* Fe7Al12 [P-1, No. 2], (01-1) face: r²SCAN surface energy 1.7 J/m²